formula & symmetry & case & functional & remark & substitutional energy [eV] \\
\hline
palmierite-type strontium orthovanadate & - & substitutional phosphorus on the vanadium site, 1 in 8 & MS-B86bl & doubtful: it includes the strain energy of another functional's geometry & -0.35 \\
CaYSc$_2$Se$_4$ & P2/m, #10 & substitutional lead on the calcium site, 1 in 4 & vdW-DF3-opt1 & doubtful: it includes the strain energy of another functional's geometry & 3.91 \\